Calculated properties

| Compound | Space group | Functional | Remark | Calculated DD-RSH-CAM minimum direct gap minus fundamental gap [eV] |
|---|---|---|---|---|
| KDyP2O7·2H2O | P21/c | DD-RSH-CAM | 4f levels left out | 0.00 |
| orthorhombic Zn₂HgSi₃As₆ | I2₁2₁2₁ | DD-RSH-CAM with spin-orbit coupling | - | 0.00 |
| tetragonal lithium orthovanadate (Li₃VO₄) | I4̄2m | DD-RSH-CAM | - | 0.05 |
| monoclinic HgMgSi₂O₆ | C2/c | DD-RSH-CAM with spin-orbit coupling | - | 0.18 |
| rhombohedral Cd₂Sr₃As₂Se₂ | R3̄m | DD-RSH-CAM with spin-orbit coupling | - | 0.03 |
| LiSr2CuAs2 | Pmmn | DD-RSH-CAM with spin-orbit coupling | - | 0.00 |
| monoclinic strontium aluminate (SrAl₂O₄) | C2 | DD-RSH-CAM with spin-orbit coupling | - | 0.15 |
| orthorhombic GaBiO₃ | Cmc2₁ | DD-RSH-CAM with spin-orbit coupling | - | 0.03 |